Calculated properties

diindium trioxide (C2/m), +3% strain applied along the [100] axis by PBE0 → theoretical Eg 2.9 eV [lab value: unstrained In2O3 (phase not stated): optical gap = 3.7 eV (direct)]
La2P (I41/amd) by DFT (LDA) → theoretical Eg 0.0 eV
lanthanum yttriate (P21/m), lattice fixed to that of LaScO3 by HSE12s → theoretical Eg 4.8 eV
NaCuC2 (P4/mmm) by hybrid DFT (HSE06) → theoretical Eg 2.0 eV
TiV2Rh9 (P-3m1) by DFT (PBEsol) → theoretical Eg 0.0 eV
TiPdAl (P63/mmc), +1% isotropic strain within the (0001) plane by DFT (r2SCAN) → theoretical Eg 0.0 eV
SrLa2Au (P4mm) by hybrid DFT (HSE06) → theoretical Eg 0.0 eV
Mg5ZnO6 (P-6m2), at 4 GPa by hybrid DFT (HSE06) → theoretical Eg 4.5 eV
rhombohedral lanthanum iron oxide, -1.2% isotropic strain within the (0001) plane by PBEsol+SOC → theoretical Eg 0.0 eV
CaSn2Sb (P4/mmm) by hybrid DFT (HSE06) → theoretical Eg 0.0 eV
Ba3RaPd2O6 (C2) by DFT (r2SCAN) → theoretical Eg 0.3 eV
SrAu2GaSn (Imm2) by HSE03 → theoretical Eg 0.0 eV
LaYCN2O2 (P3m1) by GW (G0W0 from PBE) → theoretical Eg 5.1 eV
Ti4V4C3N (I4mm) by PBEsol+DMFT → theoretical Eg 0.0 eV
Cd3Mg2S4Te (R3m) by r²SCAN0 → theoretical Eg 2.3 eV
Ti2ZnGe3 (Amm2), +2% isotropic strain within the (100) plane by HSE12s → theoretical Eg 0.0 eV